Simulation summary

According to DFT (r2SCAN), interstitial H near SiO2 on Si-strained Si0.75Ge0.25(110) (0.6 Å into the Si0.75Ge0.25 from interface 2, bonded to 1 O at charge +1, bonded to 1 Si at charge -1, Fermi level at the VBM of Si0.75Ge0.25, against H2 molecules) (remark: one site in one model; not checked against measurements) has an E_f (q = 0) of 1.40 eV and an E_f (q = -1) of 1.47 eV.

According to DD-PBE0, interstitial O2 in amorphous In-Ga-O (In:Ga = 2:1) (site beside a cavity, triplet O2 when q = 0, no metal–O bond at either end, n-type limit with E_F at the CBM, vs. O2 gas) (remark: a learned potential made the glass; not checked against measurements, and a related check on crystals missed; without dispersion; one site in one model) has an E_f (q = 0) of 0.99 eV, an E_f (q = -1) of 0.23 eV and an E_f (q = -2) of 0.23 eV.

According to rev-vdW-DF2, CHCHCCCHO adsorbed on Mo(321) (remark: this method missed its lab check) has an E_f [CH4(g)/H2O(g)/H2(g) reference] of 3.32 eV.

According to rev-vdW-DF2, SiH3/Cu(111) (remark: this method missed its lab check) has a reaction energy of formation from gaseous SiH4 and gaseous H2 of -0.54 eV.

At the r2SCAN+rVV10//rev-vdW-DF2 level, Ru(CH3C(CH2)CH3)Cl(CO)3 adsorbed on Al-terminated RuAl(100) (remark: the same calculation in rev-vdW-DF2 missed its lab check) shows a formation energy w.r.t. Ru(s) + CH4(g) + H2O(g) + HCl(g) + H2(g) of 7.04 eV.

At the HISS level, substitutional F at the O site in amorphous InGaZnO4 quenched at 3 K/ps (O site, original bond lengths Ga–O 1.90 Å, Zn–O 1.92 and 2.01 Å, In–O 2.30 Å, E_F at the CBM, referenced to ½F2 and ½O2) (remark: a learned potential made the glass; not checked against measurements; one site in one model) shows an E_f (q = +1) of -0.17 eV.

According to rev-vdW-DF2, CHCHCHCHCHCHCCH adsorbate on the aluminum-terminated (001) face of θ-CuAl2 (remark: this method missed its lab check) has a reaction energy of formation from gaseous CH4 and gaseous H2 of 8.29 eV.

According to RPBE//rev-vdW-DF2, Ru(acac)2 adsorbed on Ru(0001) (acac: acetylacetonate) (remark: the same calculation in rev-vdW-DF2 missed its lab check) has an energy of formation from Ru(s), CH4(g), H2O(g) and H2(g) of 14.07 eV.

According to r2SCAN+rVV10//rev-vdW-DF2, atomic C adsorbed on Ni/Si-terminated NiSi(111) precovered with 13.0 Si per nm² (1.16 nm² cell) (remark: the same calculation in rev-vdW-DF2 missed its lab check on clean surfaces; the surface itself rearranges) has a reaction energy of formation from gaseous CH4 and gaseous H2 of 2.93 eV and an adsorption energy penalty vs. the clean surface (positive = weaker binding) of 1.01 eV.

At the r2SCAN+rVV10//rev-vdW-DF2 level, Ni(CH3N(CH3)CH2CHN(CH3)CH3)Cl2 adsorbed on Ni-terminated δ-Ni2Si(100) (axes b < a < c) (remark: the same calculation in rev-vdW-DF2 missed its lab check; some starts fell apart, so it may be short-lived) shows a formation energy w.r.t. Ni(s) + CH4(g) + NH3(g) + HCl(g) + H2(g) of 2.20 eV.

According to DFT (r2SCAN), F interstitial in 2:1:2 (In:Ga:Zn) amorphous In-Ga-Zn oxide (fluoride site at q = -1, bond lengths F–Zn 1.95 Å and F–In 2.09 Å, E_F at the CBM, referenced to ½F2) (remark: a learned potential made the glass; not checked against measurements; one site in one model) has an E_f (q = -1) of -2.51 eV.

According to optB88-vdW//rev-vdW-DF2, Hf/N-terminated HfN(100) with adsorbed Hf(NH)I4 (remark: the same calculation in rev-vdW-DF2 missed its lab check; the program warned about an electronic state) has an energy of formation from Hf(s), HI(g), NH3(g) and H2(g) of -11.31 eV.

According to optB88-vdW//rev-vdW-DF2, Ti(CH3CH(CH2)O)(CH3CH(CH3)O) adsorbed on Si/Ti-terminated C54-TiSi2(131) (axes a < b < c) (remark: the same calculation in rev-vdW-DF2 missed its lab check) has an energy of formation from Ti(s), CH4(g), H2O(g) and H2(g) of -0.75 eV.

According to r2SCAN+rVV10//rev-vdW-DF2, CHCCHCHC on the Mo/Si-terminated (110) surface of tetragonal MoSi2 (remark: the same calculation in rev-vdW-DF2 missed its lab check) has a reaction energy of formation from gaseous CH4 and gaseous H2 of 5.66 eV.

According to r2SCAN+rVV10//rev-vdW-DF2, N adatom on Rh(111) precovered with 11.9 F atoms per nm² (simulation cell of 1.01 nm² in the surface plane) (remark: the same calculation in rev-vdW-DF2 missed its lab check on clean surfaces; the slab's lower magnetic state isn't used) has a reaction energy of formation from gaseous NH3 and gaseous H2 of 1.39 eV and an adsorption energy penalty vs. the clean surface (positive = weaker binding) of 1.05 eV.

At the rev-vdW-DF2 level, SiF2N(CH3)2 on Si-terminated Mo3Si(110) (remark: this method missed its lab check) shows an E_f vs. CH4(g), NH3(g), SiH4(g), HF(g) and H2(g) of -2.73 eV.

According to optB88-vdW//rev-vdW-DF2, Si-terminated PtSi(011) slab (axes b < a < c) carrying adsorbed CH2NH2 (remark: the same calculation in rev-vdW-DF2 missed its lab check) has an E_f [CH4(g)/NH3(g)/H2(g) reference] of 0.19 eV.

At the optB88-vdW//rev-vdW-DF2 level, Ti(cyclo[CCHCHCHCHCH])(C6H6) adsorbed on Al-terminated γ-TiAl(110) (remark: the same calculation in rev-vdW-DF2 missed its lab check) shows a formation energy (reference species: Ti(s), CH4(g), H2(g)) of 11.12 eV.

According to rev-vdW-DF2, TiF adsorbed on N/Ti-terminated TiN(100) (remark: this method missed its lab check) has a formation energy (reference species: Ti(s), HF(g), H2(g)) of -0.59 eV.

At the DFT (r2SCAN) level, Ir vacancy pair in iridium in #225 (remark: this method missed its lab check on diffusion in compounds, but not in pure metals) shows an E_form of 3.27 eV.

At the rev-vdW-DF2 level, CH2CHCH2 adsorbed on the Si-precovered (12.8 nm⁻²), Co/Si-terminated (100) surface of CoSi (simulation cell of 1.17 nm² in the surface plane) (remark: this method missed its lab check on clean surfaces; the surface itself rearranges) shows a reaction energy of formation from gaseous CH4 and gaseous H2 of 1.99 eV and an adsorption energy penalty vs. the clean surface (positive = weaker binding) of 0.15 eV.

According to HSE06 (relaxed in HSE06), the N_O defect in a-In-Ga-Zn-O with a cation ratio of In:Ga:Zn = 1:4:1 (on a threefold O site with Ga neighbors at 1.88, 1.89 and 2.00 Å in the pristine host, Fermi energy at the conduction band edge, with respect to ½N2 and ½O2) (remark: a learned potential made the glass; not checked against measurements, and a related check on crystals missed; one site in one model; may include the glass's own relaxation; includes a lasting rearrangement of the glass) has an E_f (q = +1) of 6.33 eV.

At the HISS level, one N atom replacing one O atom in amorphous In-Zn oxide (In:Zn atomic ratio 2:1) (O site, d(O–Zn) = 2.07, 2.10 Å and d(O–In) = 2.17, 2.32 Å in the defect-free cell, E_F = E_CBM, chemical potentials from ½N2 and ½O2) (remark: a learned potential made the glass; not checked against measurements, and a related check on crystals missed; one site in one model) shows an E_f (q = +1) of 5.60 eV and an E_f (q = -1) of 4.21 eV.

At the RPBE//rev-vdW-DF2 level, CH3CO on Si-terminated CoSi2(111) (remark: the same calculation in rev-vdW-DF2 missed its lab check) shows an E_f [CH4(g)/H2O(g)/H2(g) reference] of 2.51 eV.